LiCrGe3O8 (Pc) | PBE+U | max. atomic spin moment ms 2.910 Bohr magnetons